Simulation summary

[MACE-MPA-0 (machine-learned potential)] cubic strontium titanium oxide: energy relative to the P63/mmc structure = -41.98 meV/atom
[LDA (VWN)] BN (space group Fmm2) (remark: doubtful: it includes the strain energy of another functional's geometry): energy relative to the P63/mmc structure = 0.13 meV/atom
[GGA-PBE] hafnium mononitride (space group P63mc) (remark: doubtful: it includes the strain energy of another functional's geometry): energy relative to the P63/mmc structure = 405.7 meV/atom
[r2SCAN meta-GGA] germanium (space group P43212) (remark: doubtful: it includes the strain energy of another functional's geometry): energy relative to the P63/mmc structure = 174.4 meV/atom